DFT results

1. triclinic Ge4SeS3 (space group P-1, #2), Re at the Ge position (Re(Ge)), ordered alloy, host site 2i (neighbors: 2 × S, 1 × Se, ⟨d⟩ = 2.48 Å): DD-RSH-CAM shortest Re–S separation, defect charge +1 2.37 Å, magnitude of the Re displacement from its lattice site for defect charge +1 0.81 Å, shortest Re–S separation, defect charge 0 2.37 Å, magnitude of the Re displacement from its lattice site for defect charge 0 0.89 Å, shortest Re–S separation, defect charge -1 2.35 Å, magnitude of the Re displacement from its lattice site for defect charge -1 0.89 Å